Calculated properties

compound; space group; system; method; remark; result
gas-phase ligand-exchange reaction Hf(CH3O)4 + SiH2Cl2 → Hf(CH3O)3Cl + SiH2ClOCH3; -; -; transition-state theory with Eckart tunneling on ωB97M-V//ωB97X-D3(BJ); "not checked against measurements; overstated, as the saddle lies below the reactants"; "log10 of the bimolecular rate constant in cm³/(molecule·s) at 100 °C (high-pressure limit) -12.2; log10 of the bimolecular rate constant in cm³/(molecule·s) at 200 °C (high-pressure limit) -12.9; log10 of the bimolecular rate constant in cm³/(molecule·s) at 300 °C (high-pressure limit) -13.2; log10 of the bimolecular rate constant in cm³/(molecule·s) at 400 °C (high-pressure limit) -13.4"
N2 adsorbed on Ru(0001) precovered with 5.9 Cl per nm²; -; 1.02 nm² cell; r2SCAN+rVV10//rev-vdW-DF2; the same calculation in rev-vdW-DF2 missed its lab check on clean surfaces; "adsorption energy, with more negative values meaning stronger binding -0.85 eV; adsorption energy relative to that on the clean surface (positive = destabilized) -0.01 eV"
LaSi2 (lanthanum disilicide); I4_1/amd, tetragonal; random substitution of silicon by lanthanum, 9% of Si sites, equivalent to 6.2 per 100 total lattice sites, no thermal vibrations, isotropic average; PBEsol + Kubo-Greenwood; "from only two cells; the lattice partly rebuilt itself on relaxing; a cell changed shape, which a film might not allow"; "ρ_res 104 μΩ cm; residual electrical resistivity normalized by defect concentration 17 μΩ cm per % of sites"
surface reaction SiCl4* → SiCl3* + Cl* on silicon-terminated tetragonal WSi2(112) precovered with 9.6 CO/nm²; -; in-plane cell area 1.24 nm²; RPBE//rev-vdW-DF2; "the layer has a lower arrangement that the search missed; the barrier may be too high, as the path starts above the reactants' lowest state; the surface itself rearranges; counts from the reactant's rearranged layer; the top may be too high, as its layer is in a higher form than the reactant's; the search may have missed a lower arrangement of the layer; may include a further rebuilding of the surface; the layer is metastable; the barrier may be too low, as DFT didn't follow the whole path"; transition-state energy relative to the gas-phase reactant 1.93 eV
wurtzite AlN with 16.7% Mg and 16.7% Zr on the cation sublattice; -; (0001) film, εxx = εyy = +1%, single SQS cell (Al32Mg8Zr8N48), lowest unconstrained switching pathway found, 48 f.u. switched; r2SCAN meta-GGA; not checked against measurements; ferroelectric switching energy barrier 54.5 meV per formula unit
tetragonal SrTiO3; I4/mcm; Al on Ti's site next to interstitial H, charge +1, spin 1/2, about C1 symmetry, nucleus: O with 2 Ti at 1.93 to 2.00 Å and 2 Sr at 2.65 to 2.66 Å, 2.8 Å from the atom with the most spin; r2SCAN on HSE06 geometries; "some of the distortion may be the host's own; in a test radical the isotropic part was over 25% off the all-electron value"; "isotropic ¹⁷O hyperfine constant A_iso -9.57 MHz; electron–nuclear dipolar coupling constant T for ¹⁷O (A∥ = A_iso + 2T) -7.74 MHz"
gas-phase reaction Sn(iPr-amd)2 → Sn(iPr-amd) + iPr-amd; -; iPr-amd: N,N'-diisopropylacetamidinato; a collision-limit estimate on ωB97M-V//PBE0-D3(BJ); not checked against measurements; upper limit of log10 k∞ (k∞ in s⁻¹) at 400 °C -1.6
a-In-Ga-O (cation ratio In:Ga = 1:1); -; "In atom (bonded to 5 O; 2.60 Å from the defect) at interstitial H (charge +1; as a hydroxyl; nearest metals Ga at 2.5 Å, In at 2.6 Å, Ga at 2.6 Å, Ga at 2.7 Å and In at 2.8 Å)"; r2SCAN meta-GGA; "such values missed their lab check, which had only other elements; a learned potential made the glass; includes a lasting rearrangement of the glass"; "¹¹⁵In quadrupolar coupling constant C_Q -148 MHz; asymmetry parameter η of the electric field gradient tensor 0.85"
gaseous ZnEt(NCO); -; name: ethyl(isocyanato)zinc; G0W0@ωB97X-D3(BJ)//ωB97X-D3(BJ); -; BE of occupied level 1 (levels counted from the highest, degeneracies grouped) 10.6 eV
quartz-type germania; -; substitutional F on the O site complexed with an O monovacancy, charge -1, atom: Ge with 3 O at 1.78 to 1.79 Å and 1 Ge at 2.48 Å, 1.5 Å from the defect; PBEsol ΔSCF on r2SCAN geometries; such values missed their lab check; Ge 2p core-electron binding energy shift (ΔCEBE) relative to the pristine lattice -1.12 eV
amorphous In-Ga-Zn oxide (In:Ga:Zn = 2:1:3); -; "Zn atom (bonded to 4 O and 1 H; to 4 O without the defect; 1.75 Å from the defect) at interstitial H (charge -1; as H on metal; nearest metals Zn at 1.5 Å, Zn at 1.8 Å, Zn at 1.9 Å, Zn at 2.9 Å and Zn at 3.4 Å)"; r2SCAN meta-GGA; "such values missed their lab check; a learned potential made the glass; usually not the lowest form at this charge; includes a lasting rearrangement of the glass"; "⁶⁷Zn quadrupolar coupling constant C_Q 21.0 MHz; asymmetry parameter η of the electric field gradient tensor 0.41"
bare NiAl(110) surface; -; ordered monolayer of the amine C8H19N (R-NH2 → RNH2*, R = octyl), molecular coverage 3.46 nm⁻², 2 per periodic cell; BEEF-vdW on rev-vdW-DF2 geometries; not checked against measurements; "per-molecule reaction energy ΔEr (from the uncoated surface and gaseous reactant, ΔEr < 0 favorable) -0.96 eV; WF of the uncoated surface 4.91 eV"